Simulation summary

compound, symmetry, method, "energy of mixing ΔE_mix (reference states: NbRhPtZn and VRhPtZn, both in space group I4̄m2) [meV/atom]", Voigt-Reuss-Hill Poisson ratio ν_VRH, polycrystalline longitudinal sound velocity [km/s], "speed of sound (shear waves, polycrystal) [km/s]", θ_D^el [K]
NbVRh2Pt2Zn2, C222, HSE06 hybrid DFT, -8.316, 0.315, 5.169, 2.687, 368.1